Computed values

compound & method & Hirshfeld charge of Ni in the first reactant [e] & d(N–N) of the reacting bond in the second reactant [Å] & N–N Mayer BO (reacting bond of reactant 2) & q$_{Hirshfeld}$(N) at the reaction site in reactant 2 [e] \\
\hline
oxidative addition NiCl$_2$(g) + N$_2$H$_4$(g) → Ni(NH$_2$)$_2$Cl$_2$(g) & ωB97X-D3(BJ) & 0.41 & 1.42 & 1.08 & -0.23 \\